Formula, Symmetry, Theory, Noncollinear (NCL) energy gain ΔE vs. the lowest collinear (CL) state [meV per magnetic atom], Frozen-geometry noncollinear (NCL) energy gain [meV per magnetic atom], E(lowest coplanar or collinear) − E(noncoplanar) [meV per magnetic atom], Stabilisation energy of the lowest-energy order found (collinear or non-collinear) with respect to the candidate's own magnetic order [meV per magnetic atom], m_net per magnetic atom (spins free to rotate) [Bohr magnetons], Magnetization allowing for noncollinear spins [T]
MnOs intermetallic, "P-6m2, #187", r2SCAN meta-GGA, 0.0, 0.0, 0.0, 0.0, 0.00, 0.00